formula	symmetry	theory	result
Ti2CBi	P63/mmc	r2SCAN	shear modulus G 54.2 GPa; modulus of elasticity in tension 142 GPa; Poisson ratio (ν) 0.31; mass density 8.27 g cm⁻³; incompressibility K 122 GPa; elastic anisotropy index Aᵁ 0.46
YBi3S6	P21/m	r2SCAN shifted to the HSE06 gap+SOC	RI (long-wavelength limit) 3.25; ε_inf 10.5; real part of the complex refractive index at 589 nm 4.01; optical birefringence (λ → ∞) 0.029; optical birefringence at 589 nm 0.086; direct absorption onset at α = 1 μm⁻¹ 1.51 eV
SrPbMnCl6	P-31c	r2SCAN+U+rVV10 shifted to the HSE06 gap	ordinary refractive index at 589 nm 1.90; refractive index nc at 589 nm 1.87
BiCr2WO8	Cmmm	r2SCAN+U	B0 201 GPa
Nb3MoIr4	Pmmm	r2SCAN	DOS at the Fermi level 0.71 per eV per atom
Er2Ni3Si5	Ibam	r2SCAN	elastic constant C11 243 GPa; elastic constant C12 118 GPa; elastic constant C13 99.8 GPa; elastic constant C22 243 GPa; elastic constant C23 93.2 GPa; elastic constant C33 231 GPa
Bi3In3S8	R-3m	r2SCAN+rVV10	DOS at the Fermi level 0.22 per eV per atom
LaIrPdGe2	P4/nmm	r2SCAN	modulus of the palladium nuclear quadrupole coupling e²Qq/h 26.1 MHz; Pd NQR frequency ν_NQR (highest line) 7.82 MHz
Zn4Ta2O9	P-1	r2SCAN shifted to the HSE06 gap	refractive index at 589 nm in a direction 7° from the b axis 2.05; n(589 nm) at 34° from c 2.07; principal refractive index at 589 nm (41° from a) 2.09
NiCd	Fd-3m	r2SCAN	number of electrons in occupied 3d states per Ni atom 8.9; mean energy of the filled nickel 3d states measured from the Fermi level -2.00 eV; number of electrons in occupied 4d states per Cd atom 10; mean energy of the filled cadmium 4d states measured from the Fermi level -9.34 eV
Sr3Ag2Al7	R-3m	r2SCAN	real part ε1 of the complex permittivity for 633 nm light -7.1; ε2 at 633 nm 19
Ba2La3Ti3NbO15	P3c1	r2SCAN	hole effective mass in the ab plane 2.0 m_e
Sc2TiZnC	P4/mmm	r2SCAN	modulus of the titanium nuclear quadrupole coupling e²Qq/h 93.8 MHz; Ti NQR frequency ν_NQR (highest line) 20.1 MHz; principal EFG component Vzz at the Zn site 0.75 ×10²¹ V/m²; electric field gradient asymmetry η at the zinc nucleus 0.00; modulus of the zinc nuclear quadrupole coupling e²Qq/h 2.21 MHz; Zn NQR frequency ν_NQR (highest line) 0.662 MHz
Th2FeB10	Pbam	r2SCAN	elastic constant C44 138 GPa; elastic constant C55 138 GPa; elastic constant C66 220 GPa
YSc5	Cm	r2SCAN	μ_0M_s 0.30 T; degree of spin polarisation at the Fermi energy -12 %
RbLa2AgS4	Cmcm	r2SCAN+rVV10 shifted to the HSE06 gap	refractive index along the a axis at 589 nm 2.48; RI at 589 nm (along b) 2.40; refractive index nc at 589 nm 2.50
Na2PbRhF8	P2/m	r2SCAN	rhodium site moment 0.57 Bohr magnetons
RhInSb	F-43m	r2SCAN	Drude plasma frequency 5.88 eV; √⟨v_F²⟩ 8.26 ×10⁵ m/s; ρλ 12.3 ×10⁻¹⁶ Ω m²
ZrNiPdZn	F-43m	r2SCAN	number of electrons in occupied 3d states per Zn atom 10; mean energy of the filled zinc 3d states measured from the Fermi level -7.22 eV
Mg3GaSn2	C2/c	r2SCAN	DOS at the Fermi level 0.37 per eV per atom
Zr4N5	C2/m	r2SCAN	number of electrons in occupied 4d states per Zr atom 2.1; mean energy of the filled zirconium 4d states measured from the Fermi level -4.75 eV; number of electrons in occupied 2p states per N atom 4.2; mean energy of the filled nitrogen 2p states measured from the Fermi level -4.44 eV
Na4NpS5	I4/m	r2SCAN	magnitude of the Np spin magnetic moment with spin-orbit coupling 1.48 Bohr magnetons
La2Co2Al2C	C2/m	r2SCAN	B0 68 GPa
CaSn3O(PO4)3	P21/m	r2SCAN	number of electrons in occupied 5s states per Sn atom 1.2; mean energy of the filled tin 5s states measured from the Fermi level -6.31 eV; number of electrons in occupied 5p states per Sn atom 1.0; mean energy of the filled tin 5p states measured from the Fermi level -7.00 eV; number of electrons in occupied 3p states per P atom 1.1; mean energy of the filled phosphorus 3p states measured from the Fermi level -7.90 eV
C14H14N8S4	P21/c	r2SCAN+rVV10	avg. Bader vol. (C) 9.3 Å³; avg. Bader vol. (H) 4.7 Å³; avg. Bader vol. (N) 14.5 Å³; avg. Bader vol. (S) 29.5 Å³
Sc6Al2ON	Fm-3m	r2SCAN	formation energy per atom -1.39 eV per atom
K3CuGe4	Pmmn	r2SCAN	energy above the convex hull 0.0 meV atom⁻¹; E_coh 2.99 eV per atom; mass density 3.35 g cm⁻³
FeAl3	P42/mnm	r2SCAN	me* (DOS) 1.8 m_e; effective density of states at the conduction band edge at 300 K 5.9e+19 cm⁻³; energy of the next conduction band above the lowest one 0.00 eV; valence-band hole effective mass 0.61 m_e; valence band DOS mass 1.2 m_e; NV (300 K) 3.1e+19 cm⁻³
MgTi2Pd9	P4/mmm	r2SCAN	formation energy per atom -0.62 eV per atom
Zr4SiC2	Cmcm	r2SCAN	shear modulus G 103 GPa; modulus of elasticity in tension 256 GPa; Poisson ratio (ν) 0.25; mass density 6.11 g cm⁻³; incompressibility K 168 GPa; elastic anisotropy index Aᵁ 0.31
NaTlW2O8	P2/c	r2SCAN shifted to the HSE06 gap	RI at 589 nm (along b) 2.18; n(589 nm) at 3° from c 2.23; refractive index n for 589 nm light polarised nearly normal to the b–c plane 2.29
C4H8N3O3P	P21	r2SCAN+rVV10	number of electrons in occupied 2p states per C atom 2.5; occupied C 2p band center relative to the valence band maximum -5.43 eV; number of electrons in occupied 1s states per H atom 0.6; occupied H 1s band center relative to the valence band maximum -6.38 eV; number of electrons in occupied 3p states per P atom 1.5; occupied P 3p band center relative to the valence band maximum -5.57 eV